Calculated properties

HSE06 + SOC predicts that n-type conduction in KBN2H6 in P21 has a Seebeck coefficient at 300 K and a carrier concentration of 1e+18 cm⁻³ of -589 μV/K, a Seebeck coefficient at 300 K and a carrier concentration of 1e+19 cm⁻³ of -391 μV/K, a Seebeck coefficient at 300 K and a carrier concentration of 1e+20 cm⁻³ of -203 μV/K and a Seebeck coefficient at 300 K and a carrier concentration of 1e+21 cm⁻³ of -64 μV/K.
r²SCAN + SOC gives electrons in layered antiperovskite Li7O2Br3 in I4/mmm a Seebeck coefficient at 300 K and a carrier concentration of 1e+18 cm⁻³ of -396 μV/K, a Seebeck coefficient at 300 K and a carrier concentration of 1e+19 cm⁻³ of -206 μV/K, a Seebeck coefficient at 300 K and a carrier concentration of 1e+20 cm⁻³ of -66 μV/K and a Seebeck coefficient at 300 K and a carrier concentration of 1e+21 cm⁻³ of -49 μV/K.
HSE06 + SOC predicts that holes in lunar caustic (AgNO3) in R3c has a Seebeck coefficient at 300 K and a carrier concentration of 1e+18 cm⁻³ of 786 μV/K, a Seebeck coefficient at 300 K and a carrier concentration of 1e+19 cm⁻³ of 587 μV/K, a Seebeck coefficient at 300 K and a carrier concentration of 1e+20 cm⁻³ of 389 μV/K and a Seebeck coefficient at 300 K and a carrier concentration of 1e+21 cm⁻³ of 195 μV/K.
HSE06 + SOC gives holes in lithium hexafluoroniobate (LiNbF6) in R-3 (remark: The holes are so heavy that they may hop rather than move in bands, which the calculation assumes) a Seebeck coefficient at 300 K and a carrier concentration of 1e+18 cm⁻³ of 879 μV/K, a Seebeck coefficient at 300 K and a carrier concentration of 1e+19 cm⁻³ of 681 μV/K, a Seebeck coefficient at 300 K and a carrier concentration of 1e+20 cm⁻³ of 482 μV/K and a Seebeck coefficient at 300 K and a carrier concentration of 1e+21 cm⁻³ of 284 μV/K.